{"compound": "a-InGaZnO4", "system": "Zn atom (neighbours O at 1.87, 1.92, 1.94 and 2.13 Å; nearest metal Zn at 3.05 Å), melt-quench model no. 8, without defects", "method": "HSE06 ΔSCF on r2SCAN geometries", "remark": "not checked against measurements; a learned potential made the glass", "XPS chemical shift ΔE_b of the Zn 2p level relative to its mean in the defect-free film [eV]": -0.47}